Calculated properties

Calculations on rhombohedral AlCdAsSe in R3m with G0W0 with spin-orbit coupling yield a calculated Eg of 2.22 eV.

Calculations on orthorhombic VCa3N3 in Cmcm with r²SCAN yield a ΔEf of -1.27 eV/atom.

With G0W0 with spin-orbit coupling, we obtain for tetragonal InZnAgTe3 in I-42d a calculated Eg of 1.13 eV.

Calculations on orthorhombic GaCdAgTe3 in C222_1 with DD-RSH-CAM with spin-orbit coupling yield a calculated Eg of 1.37 eV.

With r²SCAN, we obtain for the orthorhombic W2TaB4 (112) surface in Immm (remark: on (112), C next to B, Ta and W, O to Ta) a dissociative adsorption barrier of gas-phase CO2 (r2SCAN) of 0.144 eV.

Calculations on Sr3CaIr2O9 in P21/c with r²SCAN (remark: the magnetic order is undecided) yield a maximum on-site magnetic moment of 0.82 Bohr magnetons, a saturation magnetic polarisation Js of 0.24 T, an absolute spin polarisation at the Fermi level of 100 % and a FM stabilisation energy against the most favourable competing order of 2 meV per magnetic atom.

With r²SCAN, we obtain for a neutral Se vacancy in Cs4SrSn3Se9 in R3 (Se-rich) a formation energy E_f of 1.37 eV.

Calculations on C54-TiSi2 with RPBE yield an E_ads(H) from RPBE of -0.12 eV.

With r²SCAN+rVV10, we obtain for La2Cu2Al in P4/mbm a volume of 22.9 Å³/atom.

With PBEsol, we obtain for trigonal Cu2PbSiS4 in P3_221 a ΔEf of -0.50 eV/atom.

Calculations on orthorhombic Ti2ScN3 in Immm (wavelength: 633, thickness: 10) with r²SCAN yield a variation of reflectance R with polarisation at 633 nm of 10 points.

With r²SCAN, we obtain for ThZn12 in I4/mmm a compression modulus of 99 GPa.